GaAl2N3, thin film exposing the (010) face, film thickness ~14 Å, {110}-oriented with respect to the parent cubic axes; AM05; calculated minimum direct energy gap: 2.558 eV